Simulation summary

compound; symmetry; case; method; remark; result
Al(CH3)3Cl + ScCl2 → Al(CH3)2Cl + Sc(CH3)Cl2 reaction with all species adsorbed on Al/Sc-terminated Al3Sc(111); -; -; harmonic transition-state theory on optB88-vdW//rev-vdW-DF2; "the same calculation in rev-vdW-DF2 missed its lab check on barriers; an adsorbate has partly split; the saddle is only one stage's, and another may be higher; DFT didn't follow the whole path"; "log10 k_fwd (s⁻¹ per site, unit coverages) at 200 °C 11.2; log10 k_fwd (s⁻¹ per site, unit coverages) at 300 °C 11.4; log10 k_fwd (s⁻¹ per site, unit coverages) at 400 °C 11.5"
Al(CH3)2Cl2 adsorbed on the Al-terminated Al3Ti(110) surface; -; -; r2SCAN+rVV10//rev-vdW-DF2; the same calculation in rev-vdW-DF2 missed its lab check; formation energy (reference phases: Al(s), CH4(g), HCl(g), H2(g)) -2.46 eV
polar orthorhombic (Pca21) Hf0.5Zr0.5O2 with Y on 6.25% of the cation sites, compensating vacancies on 1.56% of the O sites and uncompensated vacancies on 3.12% of the O sites; -; stress-free, one quasi-random Hf15Zr15Y2O61 cell; r2SCAN+rVV10; -; "cell volume normalised by the number of cation sites 33.74 Å^3; mean polar shift of the anions from ideal fluorite positions 0.275 Å"
polar orthorhombic (Pca21) HfO2 with Y on 6.25% of the cation sites and Ta on 6.25% of the cation sites; -; (001) film at +2% biaxial strain, one quasi-random Hf28Y2Ta2O64 cell, single domain, axis 1 the long one and 3 along the polarization as counted from fluorite; r2SCAN+rVV10; not checked against measurements; "e33 -2.13 C/m2; e31 -3.14 C/m2; e32 -1.88 C/m2; e15 -0.59 C/m2; e24 0.45 C/m2"
gas-phase protolysis Si(CH3)3(N(CH3)2) + HCl → SiCl(CH3)3 + HN(CH3)2; -; -; CCSD(T)//ωB97X-D3(BJ); the same calculation in ωB97M-V missed its lab check on activation energies; enthalpy barrier at 298 K with respect to the free reactants on the singlet potential energy surface 12.0 kJ/mol
osmium monosilicide (OsSi); Pm-3m, cubic; V_Os-V_Si divacancy; DFT-r2SCAN; "not checked against measurements; a lower path may exist; uses lower magnetic states in which it wasn't relaxed"; "ΔVm 1.1 Å^3; harmonic transition state theory (hTST) attempt frequency 2.6 THz; absolute value of the saddle-point imaginary phonon frequency 3.4 THz"
(001) CuCl2 surface; -; ligand transfer Cl* + H(Me2amd) → Me2amd* + HCl (Me2amd = N,N'-dimethylacetamidinate), which hands Me2amd to a top Cu atom (originally bonded to 4 Cl), in-plane supercell area: 1.67 nm2; r2SCAN+rVV10; "this method missed its lab check on barriers; a higher saddle may lie on the way; a lower magnetic state may exist; a lower path may exist; a surface atom is also pulled from its site; its electronic state is in doubt; the product has a lower form; the saddle may be that of another motion"; Ea,overall (largest rise from any state to a later one, incl. desorption) 2.26 eV
otherwise unpassivated GaAs(110) surface; -; reaction CH3* + H* → CH4(g) (recombinative desorption) at two bonded surface atoms (Ga-CH3 and As-H), 1.35 nm² simulation cell; HSE06-D3(BJ)//r2SCAN+rVV10; not checked against measurements; "ΔE_rxn (separated products) -0.09 eV; ΔE_rxn (adsorbed products, before desorption) -0.31 eV; energy cost of desorbing the gaseous product from the surface 0.23 eV"
amorphous ternary oxide containing indium and zinc in a mole ratio of 1 to 3; -; "Zn atom (bonded to 4 O; 3.62 Å from the defect) at an O vacancy holding two H (charge 0; as two H on metals; the missing O was bonded to 3 In and 1 Zn; nearest metals In at 2.1 Å, Zn at 2.1 Å, In at 2.2 Å, In at 2.6 Å and Zn at 2.9 Å)"; LAK on r2SCAN geometries; "such values missed their lab check; a learned potential made the glass"; electric quadrupole interaction constant C_Q(⁶⁷Zn) -18.2 MHz
Si(100)-(2×1), with one H on each dimer atom; -; "band of the symmetric C-H stretch of CH2 bonded to two C (mixed with the symmetric C-H stretch of CH2 bonded to C and Si; one mode per cell) at the reacting site after the step Si-H* + Si(nPr)Cl3 → Si-Si(nPr)Cl2* + HCl, 1.2 nm² cell"; DFT-PBEsol; "not checked against measurements; the product may have lower forms"; infrared intensity per cell for polarization perpendicular to the surface 3.9 km/mol
Al,Sc-codoped polar orthorhombic (Pca2_1) HfO2 with Al on 6.25% and Sc on 6.25% of the cation sites and compensating vacancies on 3.12% of the O sites; -; zero pressure, one Hf28Al2Sc2O62 SQS; DFT-PBEsol; -; "mean static relative permittivity at constant strain 35.9; clamped static relative permittivity along a (long axis) 20.8; low-frequency dielectric constant along [010], clamped cell 32.0; polar-axis (c) static dielectric constant, strain-clamped 54.7"
the reaction Ti(N(CH3)2)3Cp(NH)* + H* → Ti(N(CH3)2)2Cp(NH)* + HN(CH3)2* on N/Ti-terminated TiN(100); -; -; rev-vdW-DF2; a lower path, on which other bonds change too, may exist; "length of the breaking Ti-N bond in the transition state 2.75 Å; forming N-H bond distance at the TS 2.35 Å; magnitude of the imaginary vibrational wavenumber at the saddle point, slab kept rigid 44 1/cm; net Bader charge of the adsorbate at the transition state -0.87 e; ZPVE correction to the forward barrier height 0.09 eV"
H/4H-SiC(0001) (1 ML, Si on-top sites); -; band of the bend of SiH bonded to three C (8 modes per cell) at the reacting site after the step Si-H* + MoO2Cl2 → Si-MoO2Cl* + HCl, slab model with a cell area of 1.0 nm²; DFT-PBEsol; "not checked against measurements; the product may have lower forms; less sure, as it couples to atoms that were held; rough, from few k-points"; IR intensity per cell summed over both in-plane directions 2500 km/mol
amorphous Si3N4 surface bearing 4.3 fluorine atoms and 4.3 NH groups per square nanometer; -; "etch step (*N)2SiF2 + HF(g) + H2O(g) → (*N)SiF3 + *NH + H2O(g) (HF breaking the Si-N back bond, with H2O as the proton's relay; once the site has reacted with 1 HF), fourfold-coordinated Si, initially 1.58/1.58 Å from its F neighbors and 1.72/1.74 Å from its N neighbors, 1.72 Å bond dissociates, 1.16 nm² simulation cell"; rev-vdW-DF2//r2SCAN+rVV10; "not checked against measurements; one patch of a glass that a learned potential made; one site of one small amorphous model; the surface is metastable, as it has a lower form"; "energy change on co-adsorbing the two unreacted molecules (negative means bound) -1.12 eV; overall reaction energy at the best site identified (reactants and products both separated) -1.30 eV"
ruthenium metal (Ru); P6_3/mmc, hexagonal; gold impurity atom on the (0001) facet, unreconstructed vicinal (01-19) surface, close-packed A-type step (square microfacet), alternating A and B steps, average terrace width 10.5 Å, one Au per 8.1 Å of step length; r2SCAN+rVV10 on rescaled PBEsol geometries; not checked against measurements; "step-edge binding energy Eb (most favourable terrace site to most favourable step site, positive for attraction to the step) 0.30 eV; step energy change Δβ per unit length (Au moved from terrace to step) -37 meV/Å; log₁₀(θ_step/θ_terrace) for the most favorable step and terrace sites in the dilute Boltzmann limit at 25 °C 5.1; log₁₀(θ_step/θ_terrace) for the most favorable step and terrace sites in the dilute Boltzmann limit at 200 °C 3.2; log₁₀(θ_step/θ_terrace) for the most favorable step and terrace sites in the dilute Boltzmann limit at 400 °C 2.2"
one In atom on free-standing monolayer h-BN with a 21.8° tilt boundary of pentagons and heptagons, with N-N bonds; -; where it lands from above; r2SCAN+rVV10; -; "QB(In) 0.69 e; Hirshfeld-partitioned spin magnetization on In 0.01 μ_B; total spin magnetic moment 1 μ_B; d_min(In–N) 2.29 Å"
hydroxylated h-La2O3(0001) with 10.0 OH nm⁻²; -; inhibitor layer of aniline (bound by aniline + OH* → C6H6N* + H2O), supercell area 1.20 nm², surface density 0.8 molecules per nm²; r2SCAN+rVV10; "sensitive to the site; the slab has a lower form"; "mean d(N-La) of the bonds to the surface 2.72 Å; mean d(C-La) of the bonds to the surface 3.21 Å; mean charge of a molecule's largest adsorbed fragment from Bader analysis -0.76 e; dipole moment change per cell with respect to the uninhibited surface (positive end outward = positive) -0.24 e Å"
Si0.5Ge0.5(100)-(2×1), with one H on each dimer atom, then modified (H replaced by Cl: 6.5 per nm²); -; recoil ejection of Cl from the surface, PKA: outermost Cl with 1 Cl–Ge bond to the surface, direction: outward normal, cell: 1.22 nm², temperature: 0 K; r2SCAN molecular dynamics; "not checked against measurements; from the kinematics of one elastic head-on hit from behind, so not a sputtering threshold"; "minimum He projectile energy E_min for the threshold recoil 10.8 eV; minimum Ne projectile energy E_min for the threshold recoil 4.26 eV; minimum Ar projectile energy E_min for the threshold recoil 3.95 eV; minimum Kr projectile energy E_min for the threshold recoil 4.71 eV; minimum Xe projectile energy E_min for the threshold recoil 5.88 eV; critical electron-beam energy for recoil ejection 60.1 keV"
AlCl3(ads) on a-InGaZnO4, OH site density 6.9 /nm²; -; adsorbed without dissociation, 0.86/nm²; r2SCAN+rVV10; "not checked against measurements; one small patch, and a learned potential made the glass; counts from the monomer, though the vapour can be largely dimers; the surface is metastable, as it has a lower form; a bond of the surface opens"; adsorption energy, defined as E(adsorbate/surface) − E(surface) − E(free adsorbate) -2.96 eV
3-atom iridium nucleus on the graphene surface; -; no chemical reaction with the support; rev-vdW-DF2; the same calculation in r2SCAN+rVV10 missed its lab check; energy of the heaped or upright form less the flat-lying form -0.05 eV
Li2Pt; P6/mmm; r2SCAN structure; DFT-HSE06; the lattice has imaginary phonons at 295 K in one or more functionals; "Sharvin conductance per unit area through the (0001) plane 0.862 ×10¹⁵ S/m²; Sharvin conductance per unit area through the (10-10) plane 0.336 ×10¹⁵ S/m²; Sharvin conductance per unit area through the (11-20) plane 0.326 ×10¹⁵ S/m²; Sharvin conductance per unit area through the (10-11) plane 0.723 ×10¹⁵ S/m²"
the reaction N2H4* + Cl* → NH2NH* + HCl* on Mo(110) precovered with 8.9 Cl per nm²; -; 1.12 nm² cell; rev-vdW-DF2; "this method missed its lab check on clean surfaces' barriers; the layer rearranges into a higher form than its reference, and a lower one may exist; the barrier may be too high, as the path starts above the reactants' lowest state"; "E_act vs. separately adsorbed reactants 0.82 eV; reverse barrier height, Eb,rev, from products at infinite separation on the surface 0.69 eV"
Al adatom on Al/Y-terminated D019 Al3Y(0001); -; unreconstructed surface; PBEsol + transition-state theory with r2SCAN vibrations; "the same calculation in r2SCAN missed its lab check on pure metals' adatoms; this ideal face wouldn't be stable in equilibrium"; log₁₀(Dd / cm² s⁻¹) at 300 °C -7.1
reaction P2* → 2 P* on Al-terminated γ-TiAl(110); -; -; optB88-vdW//rev-vdW-DF2; the same calculation in rev-vdW-DF2 missed its lab check; activation energy from the adsorbed reactant 0.48 eV